Crystal	Space group	System	Method	Remark	Magnetization M [μB per atom]
BaNi3O4	Cmmm, orthorhombic	-	optB86b-vdW	-	0.25
YCrF6	R-3, rhombohedral	-	r2SCAN meta-GGA	-	0.38
Ni5As	Cmmm	-	WC	-	0.00
Rb2MnI5Br	I4mm, tetragonal	-	MS-PBEl	-	0.33
Na2NiO2	R-3m, rhombohedral	-	HSE06 hybrid DFT	doubtful: it relaxed to a cell whose proportions differ from the given one's by over 8%	0.40
MnFe2Al3	Cmmm	on the lattice of MnFe2Ga3	r2SCAN meta-GGA	-	0.00
Zr3MoS4Se2Te2	P1	-	PBEsol+SOC	-	0.14
Ti2CoS3	P6_322, hexagonal	-	HSE06 hybrid DFT	not the ground state	0.67